DFT results

| Formula | Symmetry | Functional | Result |
|---|---|---|---|
| GdZnGe | P6$_{3}$/mmc | r²SCAN | formation energy -0.74 eV/atom |
| LuAgO$_{2}$ | P6$_{3}$/mmc | r²SCANh | theoretical band gap 3.34 eV |
| Y$_{2}$SeS$_{2}$ | Immm | r²SCAN | density 3.85 g/cm³; decomposition energy ΔE$_{d}$ (compound minus competing phases) -1 meV atom⁻¹; E$_{coh}$ 5.67 eV/atom |
| MnGaO$_{3}$ | Cc | r²SCAN+U | theoretical lowest direct bandgap 0.51 eV |